DFT results

When the step in which surface-bound Al(CH3CH(CH2)CH3)2 and RuF5 react to leave Al(CH3CH(CH2)CH3)2F and RuF4 bound to the (110) face of RuAl terminated by aluminum and ruthenium is calculated with rev-vdW-DF2 (remark: this method puts whole depositions too far uphill), the energy change of the surface reaction, each species adsorbed on its own is -1.58 eV.
We ran harmonic transition-state theory on RPBE//rev-vdW-DF2 on the surface step Rh(COD)* → Rh(cyclo[CCH2CH2CHCHCH2CH2CH])* + H* on Rh(100) (cod: 1,5-cyclooctadiene) and found that its 200 °C forward rate constant, log10(k/s⁻¹) is 3.8, its 300 °C forward rate constant, log10(k/s⁻¹) is 5.2, its 400 °C forward rate constant, log10(k/s⁻¹) is 6.2 and its log10 of the site-normalized backward rate constant in s⁻¹ at unit coverages, 300 °C is 7.7.